Formula	System	Method	Remark	Initial-state part of the Zr 3d shift (relative to the same atom without the defect) [eV]
o-Hf₀.₅Zr₀.₅O₂(100) on a-SiO₂	Zr atom (bonded to 6 O at 2.01 to 2.29 Å; 2.2 Å from the defect's centre; 3.7 Å into the orthorhombic Hf0.5Zr0.5O2 from the interface) at an O vacancy (charge +1; spin moment 1 μB; 3.0 Å into the orthorhombic Hf0.5Zr0.5O2 from the interface) in a stack	PBEsol ΔSCF on HSE06 geometries	atoms' shifts narrowly missed their lab check; one small model of the interface; the alloy is an ordered stand-in	0.07